Simulation summary

RaThN2 (#194) by r²SCAN -> electron DOS effective mass 0.95 mₑ, N_c at 300 K 2.3e+19 per cm³, energy difference between the first and second conduction bands 0.97 eV, m_h 0.82 mₑ, m_h* (DOS) 1.2 mₑ, effective density of states at the valence band edge at 300 K 3.5e+19 per cm³
C2H10F7N2Ta (C2/c) by r2SCAN+rVV10 shifted to the HSE06 gap -> long-wavelength refractive index 1.50, high-frequency dielectric constant ε_∞ 2.24, real part of the complex refractive index at 589 nm 1.51, zero-frequency electronic birefringence Δn(0) 0.014, birefringence at 589 nm 0.014, Abbe number 81
TbPdSn (Pnma) by r²SCAN -> stiffness coefficient c11 148 GPa, stiffness coefficient c12 53.5 GPa, stiffness coefficient c13 62.3 GPa, stiffness coefficient c22 165 GPa, stiffness coefficient c23 106 GPa, stiffness coefficient c33 164 GPa
PdAu15 (#187) by r²SCAN -> ρλ along the worst axis 10.3 ×10⁻¹⁶ Ω m²
Na2TlSbS4 (#114), 121Sb Mössbauer effect by r2SCAN+rVV10 -> isomer shift (IS) at the Sb site relative to InSb 2.67 mm/s, antimony nuclear quadrupole coupling e²Qq -0.48 mm/s, principal component of the electric field gradient at the antimony site 1.10 ×10²¹ V/m², EFG asymmetry (Sb) 0.00
Sc3CoSi2 (#62) by r²SCAN -> formation energy per atom -0.70 eV atom⁻¹
Na3MnCr2S6 (#12) by r²SCAN -> principal component of the electric field gradient at the manganese site -3.66 ×10²¹ V/m², EFG asymmetry (Mn) 0.21, magnitude of e²qQ/h at the Mn site 29.2 MHz, highest-frequency Mn NQR line 8.68 MHz, principal component of the electric field gradient at the chromium site 1.39 ×10²¹ V/m², EFG asymmetry (Cr) 0.56
CsAg4Cl7 (#71) by HSE06 -> maximum absolute site-projected moment within Ag spheres 0.18 Bohr magnetons, maximum absolute site-projected moment within Cl spheres 0.10 Bohr magnetons